DFT results

Co2RuTa (space group P4/mmm, no. 123) was studied in PET-OMat-S (machine-learned potential), where its bulk modulus B equals 235 GPa.

ordered Hf0.75Ti0.25Te2 (space group P2/m, no. 10) was studied in PBE+D3(BJ), where its a-axis lattice constant equals 6.660 Å, its length of lattice vector b equals 3.836 Å, its c lattice constant equals 12.95 Å, its ρ equals 8.050 g/cm³, its mean nearest-neighbour distance equals 2.828 Å and its interaxial angle β in the conventional cell equals 90.16 degrees.

Within DFT (PBEsol), Pb7S4Se4Sn (space group Cmmm, no. 65) ((100)-plane biaxial strain: -1%) is found to have an a-axis lattice constant of 8.519 Å, a length of lattice vector b of 16.72 Å, a c lattice constant of 5.950 Å, a ρ of 7.888 g/cm³, a mean nearest-neighbour distance of 2.961 Å and a shortest bond length from Pb to its first coordination sphere of 2.975 Å.

Pb2ZrTiO6 (space group Amm2) was studied in DFT (PBEsol), where its directionally averaged hole effective mass (harmonic mean) equals 0.545 m0.

BiCoS3 (space group P4mm, no. 99) ([001] axis strained uniaxially by -1%) was studied in DFT (PBEsol), where its cell volume per atom equals 19 Å^3/atom.

Within DFT (PBEsol), AgF12LiSb2 (space group R-3m, no. 166) (at 2.5 gigapascals) is found to have a relative volume change of -6.335 %.

ordered In0.375Ga0.625N (space group Pm, no. 6) was studied in DFT (PBEsol), where its directionally averaged hole effective mass (harmonic mean) equals 0.263 m0.

MnNbP2 (space group P-3m1, no. 164) was studied in PET-OMat-S (machine-learned potential) (remark: without LO-TO splitting), where its highest Γ-point phonon frequency equals 355 1/cm.